Within DFT-LDA, rock-salt GaN doped with 33.3 at.% Lu (cation basis) (relaxed lattice parameters and positions (zero stress), one Ga32Lu16N48 SQS, no configurational averaging) (remark: the same calculation in r2SCAN+rVV10 missed its lab check) is found to have an energy relative to the wurtzite phase of 390.9 meV per formula unit.
An In atom (bonded to 5 O; 3.04 Å from the defect) at an O vacancy holding two H (charge +2; as one H on metal and a hydroxyl; the missing O was bonded to 3 In and 1 Zn; nearest metals In at 2.1 Å, In at 2.1 Å, In at 2.6 Å, Zn at 2.7 Å and In at 3.6 Å) in amorphous In-Ga-Zn oxide (In:Ga:Zn = 5:1:3) was studied in r2SCAN meta-GGA (remark: such values missed their lab check, which had only other elements; a learned potential made the glass; includes a lasting rearrangement of the glass), where its ¹¹⁵In quadrupolar coupling constant C_Q equals -280 MHz and its quadrupolar asymmetry equals 0.55.
An O atom (in C5H3F6O2; bonded to H and C; donating an H bond to O) of reacted hexafluoroacetylacetone (enol) (turned into C5H3F6O2 (with H from the slab, on Si)) on Si0.5Ge0.5(100)-(2×1) slab whose dimer atoms each carry one H (adsorbed at a surface density of 0.82 × 10¹⁴ per cm²) was studied in PBEsol ΔSCF on r2SCAN+rVV10 geometries (remark: not checked against measurements; one random arrangement of the alloy; other products may be lower), where its core-level O 1s binding-energy shift (relative to O bonded to H and C in gaseous Hhfac) equals -2.32 eV.
An O atom (bonded to 2 In and 1 Ga at 1.82 to 2.12 Å) in a-InGaZnO4 at a low density of 5.24 g/cm³ (pristine structure from quench run 4) was studied in HSE06 on r2SCAN geometries (remark: such values missed their lab check; a learned potential made the glass), where its C_Q(¹⁷O) equals 5.95 MHz.
Within rev-vdW-DF2//r2SCAN+rVV10, the reaction Si-H* + BCl3 → Si-BCl2* + HCl (ligand exchange on a hydrogen-ended surface) on Si(100)-2×1 with both atoms of every dimer capped by a single H (A = 1.18 nm² per surface cell) (remark: not checked against measurements) is found to have a barrier height referenced to the adsorbed state of 1.39 eV, an E_TS relative to separated reactants of 1.12 eV, a reverse activation energy from the adsorbed products of 0.76 eV and an energetic span of the reaction path, desorption included (largest rise from any state to a later one) of 1.39 eV.
the reaction N2H4* → NH2NH* + H* on Ru(0001) precovered with 1.3 (EtCp) per nm² (1.59 nm² cell) was studied in RPBE//rev-vdW-DF2 (remark: any barrier to entering the layer is left out), where its apparent activation energy relative to the gas-phase reactant equals 0.55 eV.
Within harmonic transition-state theory on r2SCAN+rVV10//rev-vdW-DF2, the decomposition SiN(CH3)2* ⟶ N(CH3)2* + Si* over Si-terminated TaSi2(10-12) (remark: the same calculation in rev-vdW-DF2 missed its lab check on barriers) is found to have a lg(k_fwd/s⁻¹) at 200 °C of 2.9, a lg(k_fwd/s⁻¹) at 300 °C of 4.6, a lg(k_fwd/s⁻¹) at 400 °C of 5.8 and a log10 of the reverse rate coefficient in s⁻¹ per surface site at 300 °C, for unit coverages of the reacting species of 4.6.
the monoclinic P21/c phase of ZrO2 with 6.25 cat.% Al, a compensating O-vacancy site fraction of 1.56% and an uncompensated one of 3.12% (relaxed lattice parameters and positions (zero stress), one Zr30Al2O61 SQS, no configurational averaging) was studied in DFT (PBEsol) (remark: not checked against measurements), where its min(a_pc, b_pc, c_pc) equals 5.114 Å, its intermediate axis length of the pseudocubic unit cell equals 5.177 Å and its largest pseudocubic lattice parameter equals 5.268 Å.
Within ωB97M-V//ωB97X-D3(BJ), the gas-phase dissociation BHMe⁺ → BMe + H⁺ (remark: not checked against measurements) is found to have a ΔE_diss(0 K) of 9.66 eV.
Fe at an interstitial site (Fe_{i}) in corundum (Al2O3) (charge +1, spin 3/2, about Ci symmetry, nucleus: Al with 6 O at 1.84 to 1.98 Å, 3.69 Å from the atom with the most spin, mean of 2 alike) was studied in r2SCAN on HSE06 geometries (remark: the isotropic part lacks core polarization), where its a_iso(²⁷Al) equals 1.24 MHz and its ²⁷Al dipolar hyperfine coupling b (A_∥ = a_iso + 2b) equals 0.43 MHz.
adsorption structure of CH2F2 on bare, non-hydroxylated m-ZrO2(-111) (non-dissociative adsorption, θ = 0.75 nm⁻²) was studied in r2SCAN+rVV10, where its energy cost of deforming the surface to its adsorbed geometry equals 0.09 eV, its adsorbate distortion energy equals 0.03 eV, its interaction energy between the distorted adsorbate and distorted surface equals -0.96 eV, its non-local dispersion part of the adsorption energy equals -0.24 eV, its ΔZPVE upon adsorption equals 0.04 eV and its highest harmonic wavenumber of the adsorbate equals 3157 cm⁻¹.
the aqueous cleavage of the Si-N bond of Si(OH)3-NHSi(CH3)3 (a cluster model of SiCN) by acid hydrolysis with H3O⁺ (3 further explicit waters, etchant at 1 mol/L, associative path) was studied in ωB97M-V/SMD//B3LYP-D4 (remark: this method missed its lab check; the change with temperature is unreliable; ωB97M-V's Si-N barriers are far below those from measured etch rates), where its Δ‡G at 80 °C (greatest increase from the reactants or any preceding local minimum) equals 52.5 kJ/mol, its log10 k (Eyring, per bond, k in s⁻¹, 80 °C, 1 M etchant) equals 5.1, its Δ‡G at 160 °C (greatest increase from the reactants or any preceding local minimum) equals 70.0 kJ/mol and its log10 k (Eyring, per bond, k in s⁻¹, 160 °C, 1 M etchant) equals 4.5.